Computed values

formula  symmetry  case  theory  remark  result
LiC2O2  C2/m  +2% biaxial (010) strain at constant perpendicular cell length  LDA  -  calculated electronic band gap 2.23 eV
YIn2ScO6  P1  with the lattice vectors of La2YScO6  PBEsol  without LO-TO splitting  maximum zone-center phonon frequency (no LO-TO splitting) 517 cm-1
CaGa2O4  Fd-3m  -  PBEsol  -  formation energy from the elements -2.26 eV/atom
B3N2P  I-4m2  uniaxial ε_[110] = -2.4%, ε_⊥ = 0  r2SCANh  -  calculated direct band gap 2.482 eV
CdGaAsSe  R3m  -  r²SCAN  -  lowest zone-centre optic mode frequency (negative when imaginary) 45.58 cm-1
In4NAs3  R3m  -0.8% equibiaxial strain in (0001)  optB88-vdW  -  density of electronic states g(E) within roughly 0.2 eV on either side of the Fermi level 0.116 states/eV per atom; strain energy 1.105 meV atom⁻¹; mean biaxial stress (tension positive) -0.857 GPa
AgCuMnSiTe4  I-4  -  HSE06  -  net magnetization 0.62 μB/atom
PdRh3  P4/mmm  -  r²SCAN  -  density ρ 12.29 g/cc; mean distance to the closest neighbouring atom 2.671 Å; unit-cell edge length a 2.703 Å; unit-cell edge length c 7.674 Å; Pd-site bond length averaged over the 12 nearest neighbours 2.740 Å
Y2RuSi  P4/mmm  -  r²SCAN  -  density of electronic states g(E) within roughly 0.2 eV on either side of the Fermi level 0.432 states/eV per atom; average Fermi velocity 5.684 10⁵ m/s; intraband plasma frequency ω_p (isotropic average) 4.809 eV; unscreened plasma energy in the basal plane 4.381 eV; ħω_p,c 5.565 eV; mean ρ_0 × λ over crystal directions 14.58 10⁻¹⁶ Ω m²
TiNb2  Cmcm  -  BLYP  -  calculated electronic band gap 0.00 eV
LaYGaIn  F-43m  -  HSE06  -  lowest zone-centre optic mode frequency (negative when imaginary) 119.1 cm-1
PtGeS  Pca21  -  HSE06  -  calculated direct band gap 1.972 eV